First-principles data

With r2SCAN+rVV10, we obtain for As2 In1 Li1 Sr1 [No. 12] a density of states effective mass for electrons of 0.12 m_e, an effective density of states in the conduction band at room temperature of 1e+18 per cm³, an energy separation between the two lowest conduction bands of 0.92 eV, a hole effective mass of 0.31 m_e, a density of states effective mass of holes of 0.66 m_e and a 300 K effective density of valence-band states NV of 1.4e+19 per cm³.
Calculations on MgTi2O4 [P1] with r2SCAN+U yield a density of states effective mass for electrons of 2.4 m_e, an effective density of states in the conduction band at room temperature of 9.1e+19 per cm³, a splitting between the lowest CB and the next like-spin CB of 0.07 eV, an energy of the opposite-spin conduction band minimum above the CBM of 0.31 eV, a hole effective mass of 6.3 m_e and a density of states effective mass of holes of 5.7 m_e.
With r2SCAN+rVV10, we obtain for Cr(C₃H₆O)₂(SCN)₂ [No. 2] a density of states effective mass for electrons of 4.2 m_e, an effective density of states in the conduction band at room temperature of 2.1e+20 per cm³, a splitting between the lowest CB and the next like-spin CB of 0.12 eV, a hole effective mass of 5.3 m_e, a density of states effective mass of holes of 9.0 m_e and a 300 K effective density of valence-band states NV of 6.8e+20 per cm³.
With r2SCAN meta-GGA, we obtain for MnFe3S4 [P-43m] a density of states effective mass for electrons of 3.1 m_e, an effective density of states in the conduction band at room temperature of 1.3e+20 per cm³, a splitting between the lowest CB and the next like-spin CB of 0.27 eV, a hole effective mass of 27 m_e, a density of states effective mass of holes of 18 m_e and a 300 K effective density of valence-band states NV of 1.9e+21 per cm³.
Calculations on Ba2 N2 O2 U1 [No. 139] with r2SCAN meta-GGA yield a density of states effective mass for electrons of 46 m_e, an effective density of states in the conduction band at room temperature of 7.8e+21 per cm³, an energy separation between the two lowest conduction bands of 0.22 eV, a hole effective mass of 0.49 m_e, a density of states effective mass of holes of 1.6 m_e and a 300 K effective density of valence-band states NV of 5e+19 per cm³.
With r2SCAN+rVV10, we obtain for RbAs4O6I [P6/mmm] a density of states effective mass for electrons of 0.54 m_e, an effective density of states in the conduction band at room temperature of 9.9e+18 per cm³, an energy separation between the two lowest conduction bands of 0.04 eV, a hole effective mass of 0.95 m_e, a density of states effective mass of holes of 2.5 m_e and a 300 K effective density of valence-band states NV of 1e+20 per cm³.
With r2SCAN+U+rVV10, we obtain for KSrVCl6 [P-31c] a density of states effective mass for electrons of 4.3 m_e, an effective density of states in the conduction band at room temperature of 2.2e+20 per cm³, a splitting between the lowest CB and the next like-spin CB of 0.00 eV, an energy of the opposite-spin conduction band minimum above the CBM of 1.22 eV, a hole effective mass of 20 m_e and a density of states effective mass of holes of 11 m_e.
Calculations on Rb2CeTe3O12 [R-3m] with r2SCAN meta-GGA yield a density of states effective mass for electrons of 1.6 m_e, an effective density of states in the conduction band at room temperature of 5.2e+19 per cm³, an energy separation between the two lowest conduction bands of 0.16 eV, a hole effective mass of 2.3 m_e, a density of states effective mass of holes of 6.5 m_e and a 300 K effective density of valence-band states NV of 4.1e+20 per cm³.
With r2SCAN meta-GGA, we obtain for Ge2 La6 Mn1 S14 [No. 143] a density of states effective mass for electrons of 2.0 m_e, an effective density of states in the conduction band at room temperature of 7.1e+19 per cm³, a splitting between the lowest CB and the next like-spin CB of 0.02 eV, a hole effective mass of 7.6 m_e, a density of states effective mass of holes of 7.6 m_e and a 300 K effective density of valence-band states NV of 5.2e+20 per cm³.
Calculations on Ag1 Al1 F6 Ni1 [No. 163] with r2SCAN+U yield a density of states effective mass for electrons of 0.37 m_e, an effective density of states in the conduction band at room temperature of 5.7e+18 per cm³, a splitting between the lowest CB and the next like-spin CB of 0.47 eV, an energy of the opposite-spin conduction band minimum above the CBM of 0.07 eV, a hole effective mass of 7.3 m_e and a density of states effective mass of holes of 18 m_e.
With r2SCAN meta-GGA, we obtain for trigonal Cr₂S₃ a density of states effective mass for electrons of 0.91 m_e, an effective density of states in the conduction band at room temperature of 2.2e+19 per cm³, a splitting between the lowest CB and the next like-spin CB of 0.00 eV, an energy of the opposite-spin conduction band minimum above the CBM of 0.50 eV, a hole effective mass of 1.6 m_e and a density of states effective mass of holes of 4.2 m_e.
With r2SCAN+rVV10, we obtain for NH₄Mg(HSO₄)(SO₄)·2H₂O [No. 2] a density of states effective mass for electrons of 0.53 m_e, an effective density of states in the conduction band at room temperature of 9.6e+18 per cm³, an energy separation between the two lowest conduction bands of 2.14 eV, a hole effective mass of 49 m_e, a density of states effective mass of holes of 16 m_e and a 300 K effective density of valence-band states NV of 1.6e+21 per cm³.
Calculations on O6 Si1 Sr1 Te1 [No. 163] with r2SCAN meta-GGA yield a density of states effective mass for electrons of 0.60 m_e, an effective density of states in the conduction band at room temperature of 1.2e+19 per cm³, an energy separation between the two lowest conduction bands of 0.31 eV, a hole effective mass of 8.0 m_e, a density of states effective mass of holes of 20 m_e and a 300 K effective density of valence-band states NV of 2.2e+21 per cm³.
Calculations on CaMg3Br8 [R-3m] with r2SCAN+rVV10 yield a density of states effective mass for electrons of 0.32 m_e, an effective density of states in the conduction band at room temperature of 4.6e+18 per cm³, an energy separation between the two lowest conduction bands of 0.37 eV, a hole effective mass of 1.4 m_e, a density of states effective mass of holes of 2.3 m_e and a 300 K effective density of valence-band states NV of 8.7e+19 per cm³.
With r2SCAN+rVV10, we obtain for Cl1 In1 K6 Te4 [No. 186] a density of states effective mass for electrons of 0.37 m_e, an effective density of states in the conduction band at room temperature of 5.6e+18 per cm³, an energy separation between the two lowest conduction bands of 0.34 eV, a hole effective mass of 1.3 m_e, a density of states effective mass of holes of 1.5 m_e and a 300 K effective density of valence-band states NV of 4.8e+19 per cm³.
Calculations on Ba2 O6 Tb1 W1 [No. 12] with r2SCAN+U yield a density of states effective mass for electrons of 1.7 m_e, an effective density of states in the conduction band at room temperature of 5.7e+19 per cm³, a splitting between the lowest CB and the next like-spin CB of 0.12 eV, a hole effective mass of 4.2 m_e, a density of states effective mass of holes of 8.7 m_e and a 300 K effective density of valence-band states NV of 6.5e+20 per cm³.